Crystal	System	Method	Remark	Barrier to migrate 10 Å from its lowest site [eV]
Mo interstitial in a-ZrSiO4	charge 0, mean over cells	HSE06 on r2SCAN geometries	not checked against measurements; a learned potential made the glass; charge or spin leaves the guest in some cells; an electronic state is unsure	2.21
an extra Co atom in amorphous GeO2	charge 0, mean over cells	DFT-r2SCAN	not checked against measurements; a learned potential made the glass; charge or spin leaves the guest in some cells	2.77
extra titanium atom in porous organosilicate glass (SiCOH) with a 2:3 methyl-to-Si ratio	charge +1, mean over cells	HSE06 on r2SCAN geometries	not checked against measurements; the glass is a bond-switching model; a lower path may be missing; an electronic state is unsure	1.82
extra Ag atom in organosilicate glass (SiCOH), CH2 bridge fraction 25%	charge +1, mean over cells	HSE06 on r2SCAN geometries	not checked against measurements; the glass is a bond-switching model	0.72
an extra Ir atom in borophosphosilicate glass with three B and two P to 14 Si	charge 0, mean over cells	PBEsol on r2SCAN geometries	not checked against measurements; the glass is a bond-switching model	2.42
atomic Ir incorporated interstitially in silicon-rich a-SiN:H ([H] = 13 at.%)	charge 0, mean over cells	DD-PBE0 on r2SCAN geometries	not checked against measurements; the glass is a bond-switching model; a lower path may be missing	4.36
Ir interstitial in a-La2Hf2O7	charge +1, mean over cells	PBEsol on r2SCAN geometries	not checked against measurements; a learned potential made the glass; a lower path may be missing	2.56
an extra Co atom in amorphous SiOₓ with x = 1.5	charge +1, mean over cells	DFT-r2SCAN	not checked against measurements; the glass is a bond-switching model	1.75
La interstitial in a-Ga2O3	charge +3, mean over cells	DD-PBE0 on r2SCAN geometries	not checked against measurements; a learned potential made the glass	3.63
isolated Rh atom dissolved interstitially in a-C:H (H atomic fraction 36%)	charge 0, mean over cells	r2SCAN+rVV10 on r2SCAN geometries	not checked against measurements; the glass is a bond-switching model	2.53
In interstitial in a-LaAlO3	charge +3, mean over cells	PBEsol on r2SCAN geometries	not checked against measurements; a learned potential made the glass; a lower path may be missing	3.02
Li interstitial in a-HfAl2O5	charge +1, mean over cells	DFT-r2SCAN	not checked against measurements; a learned potential made the glass	1.85
Cs interstitial in a-La2O3	charge +1, mean over cells	DFT-r2SCAN	not checked against measurements; a learned potential made the glass; a saddle is unconfirmed; a lower path may be missing; the glass settles at the lowest site, which raises the barrier	3.38
W interstitial in a-Si4O5N2	charge 0, mean over cells	DFT-r2SCAN	not checked against measurements; a learned potential made the glass; an electronic state is unsure	4.14
Ir interstitial in a-ZrSiO4	charge 0, mean over cells	r2SCAN+rVV10 on r2SCAN geometries	not checked against measurements; a learned potential made the glass; a lower path may be missing	2.30
isolated Mg atom dissolved interstitially in a-C:H (H atomic fraction 36%)	charge 0, mean over cells	r2SCAN+rVV10 on r2SCAN geometries	not checked against measurements; the glass is a bond-switching model; a lower path may be missing; the glass settles at the lowest site, which raises the barrier	2.40
Ru_i in a-SiCN:H ([H] = 39 at.%)	charge 0, mean over cells	PBEsol on r2SCAN geometries	not checked against measurements; the glass is a bond-switching model; a lower path may be missing	2.95
K interstitial in a-Y2Si2O7	charge +1, mean over cells	DD-PBE0 on r2SCAN geometries	not checked against measurements; a learned potential made the glass; a lower path may be missing	3.57
one additional Mg atom in an H-free amorphous SiOC network with 9% C	charge 0, mean over cells	r2SCAN+rVV10 on r2SCAN geometries	not checked against measurements; the glass is a bond-switching model; a lower path may be missing; charge or spin leaves the guest in some cells	2.94
Rh interstitial in a-CaMgSi2O6	charge 0, mean over cells	r2SCAN+rVV10 on r2SCAN geometries	not checked against measurements; a learned potential made the glass; a lower path may be missing	1.96
interstitial Ir atom in organosilicate glass (SiCOH) with CH3:Si = 1:1	charge +1, mean over cells	DD-PBE0 on r2SCAN geometries	not checked against measurements; the glass is a bond-switching model; a saddle is unconfirmed; a lower path may be missing	2.76
Sn_i in a-SiCN:H ([H] = 21 at.%)	charge 0, mean over cells	r2SCAN+rVV10 on r2SCAN geometries	not checked against measurements; the glass is a bond-switching model; the guest binds to a flaw of the glass in some cells; a lower path may be missing; the glass settles at the lowest site, which raises the barrier	3.36
Ru interstitial in a-WO3	charge +3, mean over cells	DD-PBE0 on r2SCAN geometries	not checked against measurements; a learned potential made the glass; a lower path may be missing; the glass settles at the lowest site, which raises the barrier	2.59
an extra Ir atom in amorphous GeO2	charge +1, mean over cells	HSE06 on r2SCAN geometries	not checked against measurements; a learned potential made the glass; a lower path may be missing; a saddle is unconfirmed	2.74
W interstitial in a-LaAlO3	charge 0, mean over cells	HSE06 on r2SCAN geometries	not checked against measurements; a learned potential made the glass	2.94
an extra Ag atom in phosphosilicate glass with one P to eight Si	charge +1, mean over cells	r2SCAN+rVV10 on r2SCAN geometries	not checked against measurements; the glass is a bond-switching model	1.13
atomic Ag incorporated interstitially in silicon-rich a-SiN:H ([H] = 13 at.%)	charge 0, mean over cells	PBEsol on r2SCAN geometries	not checked against measurements; the glass is a bond-switching model; the guest binds to a flaw of the glass in some cells; a lower path may be missing	1.34
an extra Fe atom in hydrogenated amorphous silicon carbonitride (SiCN:H) with 39% H	charge 0, mean over cells	r2SCAN+rVV10 on r2SCAN geometries	not checked against measurements; the glass is a bond-switching model; charge or spin leaves the guest in some cells; an electronic state is unsure	2.45
extra scandium atom in porous organosilicate glass (SiCOH) with a 2:3 methyl-to-Si ratio	charge +1, mean over cells	DD-PBE0 on r2SCAN geometries	not checked against measurements; the glass is a bond-switching model; a lower path may be missing; a saddle is unconfirmed	3.22
Al interstitial in a-Y2Si2O7	charge +3, mean over cells	DD-PBE0 on r2SCAN geometries	not checked against measurements; a learned potential made the glass; a lower path may be missing	3.44
Fe interstitial in a-Al2O3	charge +2, mean over cells	r2SCAN+rVV10 on r2SCAN geometries	not checked against measurements; a learned potential made the glass; the glass settles at the lowest site, which raises the barrier	2.80
an extra Y atom in hydrogenated amorphous carbon (a-C:H) with 36% H	charge +1, mean over cells	DFT-r2SCAN	not checked against measurements; the glass is a bond-switching model; may be too low, as a lower state was found; a lower path may be missing; an electronic state is unsure	2.68